First-principles data

The band of the rock of CH3 bonded to Si (the 3rd highest in wavenumber of 3 such; one mode per cell) at the reacting site after the step Si-H* + SiMe3(NMe2) → Si-SiMe3* + HNMe2 on Si(110), with one H on each top Si atom (1.3 nm² cell) was studied in r2SCAN+rVV10 (remark: not checked against measurements; the product may have lower forms), where its out-of-plane IR intensity per cell equals 0.0 km/mol.
gaseous Mo(CH3O)I3 was studied in PBE0-D3(BJ)//ωB97X-D3(BJ) (remark: the singlet is spin-contaminated, so the true gap may be twice this), where its singlet–triplet gap (E_S − E_T) equals 32.2 kJ mol⁻¹.
Co_Al in purple gold in Fm3̄m was studied in r2SCAN, where its net Bader charge of cobalt equals 0.31 e, its local magnetic moment on Co equals 1.97 μB, its relaxation volume equals -1.1 Å^3, its shortest Co-Au interatomic distance equals 2.64 angstrom and its shortest Co-Al interatomic distance equals 2.88 angstrom.
A free-standing 1.58 nm diameter [110] nanowire of TiN in Fm-3m (62 atoms per repeat, as Ti31N31) was studied in RPBE on rescaled r2SCAN geometries (remark: not checked against measurements), where its excess energy with respect to bulk at 0 K equals 0.334 eV/atom and its energy relative to bulk, normalised to the nominal surface area (T = 0 K) equals 2.19 J/m2.
Within HSE06, the v_Si–C_Si center in alpha-quartz silicon dioxide in P3₂21 (most stable configuration of each charge state) (remark: depends on the cell's size; not checked against measurements) is found to have a P_min (q = 0), lowest principal value of the elastic dipole tensor P_ij (P > 0 for expansion) of -32.9 eV, a middle principal value of the elastic dipole tensor P_ij at q = 0 (positive = expands the crystal) of -12.2 eV and a highest principal component of the elastic dipole tensor, P_max (charge state 0, positive for expansion of the host) of 15.6 eV.
Mg on Hf's site next to Sc on Hf's site in HfZrO4 in Pc (polar orthorhombic phase, Hf and Zr in alternate (001) planes, charge -1) was studied in r2SCAN, where its O Bader charge (one atom, 1.0 Å from the defect center) equals -0.78 e, its O Bader charge (one atom, 1.7 Å from the defect center) equals -0.76 e, its O Bader charge (one atom, 2.0 Å from the defect center) equals -1.32 e, its O Bader charge (one atom, 2.5 Å from the defect center) equals -1.33 e, its O Bader charge (one atom, 2.7 Å from the defect center) equals -1.34 e and its Zr Bader charge (one atom, 2.9 Å from the defect center) equals 2.65 e.
Within r2SCAN, a Zn atom (bonded to 3 O; to 5 O without the defect; 2.79 Å from the defect) at an O vacancy holding two H (charge +2; as one H on metal and a hydroxyl; the missing O was bonded to 2 Ga and 1 Zn; nearest metals Ga at 1.8 Å, Zn at 2.2 Å, Ga at 2.9 Å, Zn at 3.1 Å and Ga at 3.2 Å) in amorphous Ga-Zn oxide (Ga:Zn = 1:1) (remark: not checked against measurements; a learned potential made the glass; without the cell's charged background, about 0.2 eV higher per unit of positive charge; with the core hole its sign may differ) is found to have an initial-state Zn 1s binding energy relative to the average for zinc in the defect-free film of 1.15 eV and a ΔE_B(Zn 1s, initial state) with respect to the same site in the defect-free cell of 1.04 eV.
Within B3LYP-D4/C-PCM with no outer waters, [Ti(C₂H₄NO₂)(OH)(H₂O)₃]2+ (solvent: water) (distorted octahedral, singlet, ligand bound by 1 O on N and 1 carbonyl O, protonated at amide N; ligand, in any protonation state: acetohydroxamate) is found to have a bond length r(O-H) at the H bearing the most positive charge of 0.974 angstrom, a ZPE of 410.9 kJ mol⁻¹ and a coordination number of Ti of 6.
In_W in tungsten monocarbide in P6̄m2 was studied in optB86b-vdW on r2SCAN geometries (remark: not checked against measurements), where its heat of solution of indium (references: bulk In and bulk W) equals 5.94 eV.
Within LAK on r2SCAN geometries, heavily phosphorus-doped ZnO (P63mc, 2.78% of the zinc replaced, 1.2×10²¹ dopant atoms/cm³) (q = 0 dopants in a periodic supercell, undoped-host r2SCAN lattice parameters, site symmetry C_s, scalar-relativistic) (remark: not checked against measurements; another form is close in energy, and other methods may prefer it) is found to have an energy shift on doping of the lowest component of the split conduction band minimum of -1.165 eV, a spectral weight of the lowest CBM-derived level of 16 %, a shift of the second-lowest split CBM level upon doping of 0.254 eV and a spectral weight (split conduction band edge, 2nd-lowest level) of 76 %.
Within r2SCAN, an O atom (bonded to 1 In and 2 Ga at 1.82 to 2.10 Å) in amorphous phase of In-Ga-Zn-O with 1:4:1 cation stoichiometry (pristine, quenched model 6) (remark: such values missed their lab check; a learned potential made the glass) is found to have a NQCC C_Q for ¹⁷O of 5.64 MHz and an electric field gradient asymmetry parameter of 0.73.
the gas-phase protolysis WH2Br3 + H2 → WH3Br2 + HBr was studied in transition-state theory with Eckart tunneling on CCSD(T)//ωB97X-D3(BJ) (remark: the same calculation in ωB97M-V missed its lab check on rates; strong spin-orbit coupling is left out; its basis overbinds saddles with such heavy atoms, so the barrier is probably too low), where its log10 k_HPL at 100 °C (k in cm³/molecule/s) equals -26.6, its log10 k_HPL at 200 °C (k in cm³/molecule/s) equals -23.5, its log10 k_HPL at 300 °C (k in cm³/molecule/s) equals -21.5 and its log10 k_HPL at 400 °C (k in cm³/molecule/s) equals -20.1.
Within HSE06 on r2SCAN geometries, a Zn atom (bonded to 3 O and 1 H; to 4 O without the defect; 1.93 Å from the defect) at an O vacancy holding two H (charge 0; as two H on metals; the missing O was bonded to 2 Ga and 1 Zn; nearest metals Ga at 1.8 Å, Ga at 1.9 Å, Zn at 2.5 Å, Ga at 2.6 Å and Zn at 3.2 Å) in amorphous In-Ga-Zn oxide (In:Ga:Zn = 1:3:6) (remark: such values missed their lab check; a learned potential made the glass) is found to have a ⁶⁷Zn quadrupolar coupling constant C_Q of 41.2 MHz.
An O atom (bonded to 3 In and 1 Zn; 3.50 Å from the defect) at an O vacancy holding two H (charge +2; as one H on metal and a hydroxyl; the missing O was bonded to 1 In and 2 Zn; nearest metals Zn at 1.7 Å, In at 2.1 Å, Zn at 2.5 Å, In at 3.4 Å and In at 3.5 Å) in amorphous InZnO_x (In/Zn = 2/1) was studied in LAK on r2SCAN geometries (remark: such values missed their lab check; a learned potential made the glass), where its NQCC C_Q for ¹⁷O equals 1.06 MHz.
Within DD-PBE0 on HSE06 geometries, the Zr_Al–Y_Al center in sapphire (aluminium oxide) (charge -1, spin 1, about C1 symmetry, nucleus: Y with 6 O at 2.10 to 2.30 Å, part of the defect, 2.7 Å from the atom with the most spin) is found to have a Voronoi atomic spin population ρ of 0.303 electrons.
Within r2SCAN ΔSCF on r2SCAN+rVV10 geometries, a surface Ta atom (bonded to 10 Ta, and to Cl of the adsorbate; level with the adsorbate-free surface's top heavy atom; one of 4 alike) beside intact adsorbed MoCl5 on clean (110) surface of tantalum (at a coverage of 0.81/nm²) (remark: its lab check passed, but had no case like this; at best metastable, as a reacted form is lower) is found to have a BE(Ta 4f7/2) relative to the Fermi edge with single-line experimental calibration of 22.03 eV, a binding energy offset of the tantalum 4f7/2 photoemission peak from the substrate's own peak of 0.46 eV, an initial-state contribution to the substrate-referenced tantalum 4f7/2 binding-energy shift of 0.56 eV and a core-hole screening contribution to the Ta 4f7/2 BE shift relative to the substrate signal of -0.10 eV.
Within r2SCAN+rVV10, a ferroelectric o-phase (Pca21) ZrO₂ (001) layer between two grounded W (110) contacts (8 cation planes thick, bcc W strained to fit the film, abrupt single-domain model, polarization counted from cubic fluorite, with 1/2 H added for each outermost cation at its top interface, polarized toward the top interface) (remark: not checked against measurements) is found to have a fraction of the bulk out-of-plane polarization retained at the center of the film of 102 %.
perovskite BaZrO3 with 1 In for Zr and 1 F for O in 8 formula units (lowest arrangement found, stress-free, space group Pm, pseudocubic axes a ≤ b ≤ c) was studied in LDA (remark: the same calculation in PBEsol on the r2SCAN+rVV10 structure missed its lab check), where its aa component of the electronic dielectric tensor equals 4.77, its high-frequency dielectric constant along b equals 4.70 and its clamped-ion dielectric constant in the c direction equals 4.84.
Cr_Si in disilicon dinitride oxide in Cmc2₁ (spin state with total moment 1 μB for defect charge +1 and 2 μB for defect charge 0) was studied in HSE06 (remark: such barriers missed their lab check, and real ones can be far lower), where its classical activation energy for hole capture at charge 0, from the CC diagram equals 0.00 eV and its nonradiative hole capture barrier in the Marcus approximation, charge state 0 before capture equals 0.00 eV.
Rh(cyclo[CCH₂CH₂CHCHCH₂CH₂CH])* → Rh* + cyclo[CCH₂CH₂CHCHCH₂CH₂CH]* on Rh(211) with 15.0 O/nm² preadsorbed (A = 1.07 nm²) was studied in harmonic transition-state theory on r2SCAN+rVV10//rev-vdW-DF2 (remark: the same calculation in rev-vdW-DF2 missed its lab check on clean surfaces' barriers; the surface itself rearranges; the layer rearranges into a higher form than its reference, and a lower one may exist; the search may have missed a lower arrangement of the layer; a lower path may have been missed; only an estimate, as no saddle converged; the slab's lower magnetic state isn't used), where its 300 °C reverse rate constant per site at unit coverages, log10(k/s⁻¹) equals 3.4.
Within r2SCAN+rVV10 on r2SCAN geometries, the recoil ejection of N from the surface of bare tetragonal W2N(001), of the β-Mo2N type (momentum imparted along the outward normal to the topmost atom, N, held to the surface by 5 N-W bonds, 1.46 nm² surface cell at 0 K) (remark: not checked against measurements) is found to have an E_removal (neutral N to infinite separation, unrelaxed) of 8.29 eV.
Within r2SCAN+rVV10, the reaction Si-N + HBr → Si-Br + H-N of one molecule with one Si-N bond in amorphous SiBCN with 8% H (modelled as Si28B24N54C8H10) (at one 1.66 Å bond picked as typical, with the attacked Si bonded to 3 N and 1 C, and the leaving N to 1 B and 1 Si at an angle of 144° to the bond, in the product) (remark: the glass is a bond-switching model; other bonds change too; the molecule splits at another bond first; the attacked bond doesn't fully break) is found to have a distance between the attacked Si and the leaving N of 1.77 angstrom, an interatomic distance from the attacked Si center to the Br of the reacting molecule of 2.81 angstrom, a d(Br_molecule–H_transferred) of 3.60 angstrom and a distance d(N–H) between the leaving and transferred atoms of 1.02 angstrom.
The Fᵢ–Fᵢ center in gallium(III) nitride (Cs geometry, charge q = -1) was studied in r2SCAN, where its shortest F–Ga bond length at the defect equals 1.921 angstrom, its defect bond length d_F-Ga (2nd shortest) equals 1.931 angstrom and its total magnetic moment (spin contribution) equals 1 μB.
Within r2SCAN, a Zn atom (bonded to 4 O; 3.95 Å from the defect) at an O vacancy with one H 3.9 Å away (charge -1; as H on metal; the missing O was bonded to 1 In and 3 Zn; the metals nearest to the vacant site are In at 1.7 Å, Zn at 1.8 Å, In at 2.4 Å, In at 2.5 Å and Zn at 3.2 Å) in amorphous InZnO_x (In/Zn = 1/2) (remark: such values missed their lab check; a learned potential made the glass; it may ionize in a larger cell; metals trap two of the electrons, and in HSE06 such forms are almost never as stable as charge +1; includes a lasting rearrangement of the glass) is found to have a ⁶⁷Zn quadrupolar coupling constant C_Q of 16.7 MHz and an electric field gradient asymmetry parameter of 0.76.